Simulation summary

According to ωB97M-V//r2SCAN+rVV10, Hf(OEt)4 adsorbed on amorphous SiO2 with 2.1 OSiMe3 and 2.1 OH per nm² (coverage 0.69 per nm², intact) (remark: not checked against measurements; one small patch, and a learned potential made the glass; counts from the monomer, though the vapour can be largely dimers; the surface is metastable, as it has a lower form) has an energy of adsorption, negative when adsorption is favorable of -1.51 eV.